compound	space group	case	theory	remark	result
bixbyite In2O3	Ia-3	interstitial Ru	r2SCAN with HSE06 band edges + a hydrogenic model with r2SCAN's band mass	a lower state may be missing; less sure for a partly filled d or f shell; the host's gap may be too narrow	E(+1/+2) - E$_{VBM}$ 2.50 eV; E$_{CBM}$ - E(+1/+2) 0.10 eV; E(0/+1) - E$_{VBM}$ 2.58 eV; E$_{CBM}$ - E(0/+1) 0.03 eV
quartz (SiO$_{2}$)	No. 154	Cr$_\text{i}$ center	DD-RSH-CAM	a lower state may be missing; this method missed its lab check on levels	no-phonon line energy for hole trapping by the defect in charge state +1 6.29 eV; Franck–Condon shift for hole capture at charge +1 1.39 eV; avg. phonon energy (h⁺ capture at q = +1) 80 meV; lower-bound estimate of the Huang–Rhys parameter S for hole trapping in charge state +1 17.3; classical activation energy for non-radiative capture of a hole by the defect with charge +1 4.34 eV; free-to-bound emission peak (radiative hole capture, initial q = +1) 4.91 eV
InP (F-43m) with Ge on 6.25% of the In sites (1.2×10²¹ cm⁻³)	-	periodic array of neutral dopants, at the undoped r2SCAN+rVV10 lattice, no spin-orbit coupling	LAK on r2SCAN geometries	not checked against measurements; its carriers are neither clearly free nor bound	shift of the valence band maximum on doping, referenced to the host atomic cores -0.057 eV; spectral weight retained by the valence band edge 98 %; projection of the VBM state onto Ge 0.7 %; E$_{v}$(minority spin) − E$_{v}$(majority spin) 0.029 eV
amorphous In-Ga oxide (In:Ga = 1:1)	-	In atom (with a share of the trapped electrons; neighbours O at 2.10, 2.20, 2.23 and 2.45 Å; nearest metal In at 2.93 Å; 1.74 Å from the defect) at an O vacancy holding one H (charge -1; as H on metal; the missing O was bonded to 3 In; nearest metals In at 1.7 Å, In at 1.9 Å, In at 2.4 Å, Ga at 3.4 Å and In at 3.4 Å)	r2SCAN ΔSCF	not checked against measurements; a learned potential made the glass; metals trap two of the electrons, and in HSE06 such forms are almost never as stable as charge +1; without the cell's charged background, about 0.2 eV higher per unit of positive charge	In 3d core-level shift (CLS) from the mean In binding energy in the pristine film -0.24 eV
SrPtSi	No. 198	crystal structure from r2SCAN	HSE06 + Boltzmann transport with a constant mean free path	not checked against measurements	Δρ$_{⊥}$/ρ$_{0}$ (orbital, averaged over three axes, Bλ = 100 T·nm) 1.1 %; Δρ$_{⊥}$/ρ$_{0}$ (orbital, averaged over three axes, Bλ = 1000 T·nm) 45 %; orbital contribution to the longitudinal magnetoresistance at Bλ = 100 T nm, averaged over x, y and z 0.67 %; orbital contribution to the longitudinal magnetoresistance at Bλ = 1000 T nm, averaged over x, y and z 12 %
dissociative ionization of gas-phase TiClBr$_{2}$ by electron impact to give TiBr$_{2}$⁺ + Cl + 2e⁻	-	-	r2SCAN-D4//ωB97X-D3(BJ)	not checked against measurements	thermodynamic threshold energy at 0 K 12.46 eV
Si	-	(Al$_\text{Si}$ + Au$_\text{Si}$) complex, charge -1, spin 1/2, about Cs symmetry, nucleus: Si with 3 Si at 2.32 to 2.36 Å and 1 Au at 2.36 Å, 4.11 Å from the atom with the most spin	DD-PBE0 on HSE06 geometries	rough, as it's sensitive to the k-mesh; the isotropic part lacks core polarization	Si-29 contact hyperfine constant 18.9 MHz; A$_{dip}$(²⁹Si) (A∥ = A$_{iso}$ + 2A_dip) 1.19 MHz
cyclo[BBB] adsorbed on Ir(211)	-	-	optB88-vdW//rev-vdW-DF2	the same calculation in rev-vdW-DF2 missed its lab check; some starts fell apart, so it may be short-lived	energy of formation from BH$_{3}$(g) and H$_{2}$(g) -3.28 eV
silicon dangling bond with three oxygen back bonds near the interface between SiO$_{2}$ and Si(001) (model 2)	-	2.6 Å into the amorphous SiO2 from interface 1, total charge 0, reaction: Si-H + HF → Si-F + H2	HSE06	one path at one site in one model; not checked against measurements	ΔE‡ (forward) 1.65 eV; backward barrier 2.75 eV; energy change of the reaction (products minus reactants) -1.10 eV
gaseous ReO2F2⁺	-	singlet, cation of: difluorodioxorhenium	ωB97X-D3(BJ)	-	zero-point energy 0.332 eV; lowest harmonic vibrational frequency 201 cm^-1; highest normal-mode frequency (harmonic) 1176 cm^-1
vacancy-compensated La-doped Hf$_{0.5}$Zr$_{0.5}$O$_{2}$ (monoclinic, P21/c) with 6.25% La on cation sites and 1.56% vacancies on O sites	-	in-plane lattice fixed to the polar phase's (111) plane at 0% biaxial strain, most stable orientation of this phase, one Hf$_{15}$Zr$_{15}$La$_{2}$O$_{63}$ special quasirandom structure	PBEsol	not checked against measurements; the monoclinic phase is strongly distorted	energy relative to the polar orthorhombic Pca2_1 film 59.4 meV per formula unit
transition state for S penetration into the Ru(0001) surface	-	1.7 S atoms/nm², between its most stable site on the surface and that 2.15 to 4.3 Å deep	rev-vdW-DF2	the saddle leads to a state with a displaced host atom	Bader charge of the sulfur atom -0.41 e
HfZrO4	Pc	interstitial F, an ordered alloy, in the lowest form on its migration path	PBEsol	a rival form or path lies close; not checked against measurements	lowest eigenvalue of the elastic dipole tensor in charge state -1, with the Fermi level at the VBM (positive for lattice expansion) 1.9 eV; middle of the three eigenvalues of the elastic dipole P, charge state q = -1, Fermi level pinned at the VBM, P > 0 for expansion 6.6 eV; highest principal component of the elastic dipole tensor, P$_{max}$ (charge state -1, Fermi level at the valence band maximum, positive for expansion of the host) 14.1 eV
amorphous In-Ga oxide (In:Ga = 2:1)	-	Ga atom (with a share of the trapped electrons; neighbours O at 1.86, 1.89 and 1.90 Å; nearest metal In at 2.64 Å; 2.92 Å from the defect) at an O vacancy holding one H (charge -1; as H on metal; the missing O was bonded to 2 In and 1 Ga; nearest metals In at 1.8 Å, In at 2.2 Å, Ga at 2.9 Å, Ga at 3.2 Å and Ga at 3.2 Å)	r²SCAN	a learned potential made the glass; it may ionize in a larger cell; metals trap two of the electrons, and in HSE06 such forms are almost never as stable as charge +1	change in atomic-sphere s occupancy Δn$_{s}$ (same atom, with the defect minus without) 0.09
gaseous TiCl(NH2)⁺	-	doublet, cation of: amidochlorotitanium	ωB97X-D3(BJ)	-	net atomic charge of titanium in the Hirshfeld scheme 1.01 e; net atomic charge of chlorine in the Hirshfeld scheme -0.06 e; Hirshfeld partial charge on the amido ligand 0.05 e; net Hirshfeld spin population at the Ti site 1.03; net Hirshfeld spin population at the Cl site 0.01; Hirshfeld spin on NH2 -0.03
a-Al$_{2}$O$_{3}$ with a surface OH coverage of 7.2 per nm²	-	reaction O-H* + AlMe3 → O-AlMe2* + CH4 (AlMe3 = trimethylaluminium) at a full inhibitor layer of bis(dimethylamino)dimethylsilane (bound by SiMe2(NMe2)2 + H* → SiC4H12N* + C2H7N; 1.8 per nm²), 1.11 nm² surface unit cell	ωB97M-V//r2SCAN+rVV10	not checked against measurements; one patch of a glass that a learned potential made; the slab has a lower form	apparent barrier (transition state vs. separated reactants) -0.50 eV; activation barrier from the adsorbed state 1.18 eV; ΔE$_{TS}$ = E$_{TS}$(with inhibitor) − E$_{TS}$(without inhibitor), best site on each surface 0.83 eV; final-state energy with products adsorbed, relative to reactants at infinite separation -2.65 eV; reaction energy including product desorption, relative to the separated reactants -2.38 eV
oxidation of the Ge–H bond in the Ge cluster model GeH(GeH$_{3}$)$_{2}$-H by H$_{2}$O$_{2}$ in aqueous solution	-	concerted oxidation with 3 additional explicit waters, etchant concentration 1 mol L⁻¹	PBE0-D3(BJ)/SMD//B3LYP-D4	this method missed its lab check; B3LYP-D4 and ωB97M-V disagree, so the saddle may be misplaced; ωB97M-V's barriers for Ge and SiGe are far above those from measured etch rates	free energy of activation ΔG$_{act}$ (25 °C, max. rise from reactants or any prior minimum) 123.5 kJ/mol; log10 of the Eyring rate constant per bond (s⁻¹) at 25 °C and 1 M etchant -8.9
gas-phase reaction W(vtms)(CO)5 → W(vtms)(CO)4 + CO	-	vtms: vinyltrimethylsilane	PBE0-D3(BJ)	-	W-C bond length to the leaving ligand in the reactant 2.042 Å; total WMBO to the leaving ligand 0.81; inverse compliance constant of the breaking bond 248 N/m; atoms-in-molecules (AIM) charge on the leaving ligand in the reactant -0.27 e; D$_{e}$ (frozen fragment geometries) 217 kJ/mol
single Mo adatom on Ta(110) with 0.25 ML Sn substituted into the top layer	-	-	r2SCAN+rVV10	the added element's arrangement is assumed	shortest interatomic distance to Ta at the top of the lowest hopping barrier 2.43 Å; perpendicular height at the transition state for the most favourable hop, referenced to the clean surface's highest atom 1.71 Å; Bader charge at the transition state of the lowest-barrier hop -0.08 e; magnitude of the Hirshfeld atomic spin population N↑ − N↓ of the adatom at the easiest hop's saddle point 3.01 Bohr magnetons
a-HfO$_{2}$ with a surface OH coverage of 6.7 per nm²	-	reaction O-[C3H9Si]* + Hf(NMe2)4 → O-Hf(NMe2)3* + [C3H9Si]NMe2 (Hf(NMe2)4 = tetrakis(dimethylamido)hafnium) at a full inhibitor layer of methoxytrimethylsilane (bound by SiMe3(OMe) + H* → SiC3H9* + CH4O; 2.5 per nm²), surface cell area 1.19 nm², p = 10 Pa	transition-state theory on optB88-vdW//r2SCAN+rVV10	not checked against measurements; an unconfirmed saddle; one patch of a glass that a learned potential made; other bonds change too; with estimated vibrations	log10(net TOF / s⁻¹) at 150 °C, without competing reactions -17.5; log10(net TOF / s⁻¹) at 250 °C, without competing reactions -15.7; log10(net TOF / s⁻¹) at 350 °C, without competing reactions -14.4
glassy InGaZnO$_{4}$	-	In atom (bonded to 6 O; 3.98 Å from the defect) at an O vacancy holding one H (charge -1; as H on metal; the missing O was bonded to 2 Ga and 1 Zn; nearest metals Ga at 1.9 Å, Zn at 2.1 Å, Ga at 2.7 Å, Ga at 3.1 Å and Zn at 3.4 Å)	r²SCAN	not checked against measurements; a learned potential made the glass; it may ionize in a larger cell; metals trap two of the electrons, and in HSE06 such forms are almost never as stable as charge +1; without the cell's charged background, about 0.2 eV higher per unit of positive charge; with the core hole its sign may differ	initial-state indium 1s core-electron binding energy minus its mean value in the film without defects 0.21 eV; initial-state In 1s core-level shift (CLS) from the same atom's binding energy in the pristine structure -0.01 eV
NiSi (MnP-type), (110) twin boundary, Ag on Si site	-	1 solute atom per 0.68 nm²	PBEsol	not checked against measurements; the fracture surfaces are metastable	Rice-Wang change in work of separation per solute atom, solute at its most stable site on either fracture surface (negative if embrittling) -0.93 eV
monoclinic ZrO$_{2}$	No. 14	Ti$_\text{Zr}$ center	r²SCAN	this charge state isn't settled	net atomic charge of Ti from Bader analysis, defect charge state +2 2.34 e
an extra Mg atom in organosilicate glass (SiCOH) with CH2 as a quarter of its bridges	-	charge 0, mean over cells	r²SCAN	not checked against measurements; the glass is a bond-switching model; charge or spin leaves the guest in some cells; a lower path may be missing	activation barrier for moving 10 Å from the ground-state site 2.35 eV